First-principles data

Formula & Space group & System & Theory & Remark & Formation enthalpy [eV] \\
\hline
La2AgSi & P21/m & neutral Si interstitial, 32-atom cell, from the pure elements & TM & doubtful: it includes the strain energy of another functional's geometry & -0.51 \\
SrAuAl4Ge2 & R-3m & neutral Sr vacancy, 32-atom cell, from the pure elements & vdW-DF3-opt2 & doubtful: it includes the strain energy of another functional's geometry & 3.30 \\
TiIrCo6 & P4/mmm & neutral Co vacancy (next to 8 Co and 4 Ti), 32-atom cell, from the pure elements & SevenNet-l3i5 (machine-learned potential) & - & 1.90 \\
NbPtPd4 & Cmmm & neutral Pt-on-Nb antisite, 36-atom cell, from the pure elements & PET-MAD-S 1.6 (machine-learned potential) & - & 1.95 \\
TeAsI & C2/m, No. 12 & neutral lithium interstitial, 36-atom supercell, referenced to the pure elements & rVV10 & doubtful & -1.25 \\
Y₂CS & R3̄m, No. 166 & neutral vacant yttrium site, 28-atom supercell, referenced to the pure elements & vdW-DF3-opt2 & doubtful: it includes the strain energy of another functional's geometry & 7.13 \\
Au₂PdCr & P4/mmm, No. 123 & neutral palladium on the gold site, 32-atom supercell, referenced to the pure elements & vdW-DF2 & doubtful: it includes the strain energy of another functional's geometry & -0.58 \\
ZnFeTa₄ & P4/mcc, No. 124 & neutral vacant iron site, 24-atom supercell, referenced to the pure elements & SevenNet-0 (machine-learned potential) & - & 1.71 \\
Zn₂Pd₃Ti & P4/mmm, No. 123 & neutral vacant palladium site (next to 4 Pd and 8 Zn), 24-atom supercell, referenced to the pure elements & r2SCAN & - & 1.55 \\
Al₃In₃P₄As₂ & P3m1, No. 156 & neutral vacant indium site (site 1 of 3), 36-atom supercell, referenced to the pure elements & LDA & doubtful: it includes the strain energy of another functional's geometry & 4.27 \\
NiPdCoSi₆ & P3m1, No. 156 & neutral palladium on the nickel site, 36-atom supercell, referenced to the pure elements & r2SCAN & - & 0.72 \\
ThBaCs₂S₄ & P2/m, No. 10 & neutral sulfur on the thorium site, 32-atom supercell, referenced to the pure elements & r2SCAN+D4 & - & 9.32 \\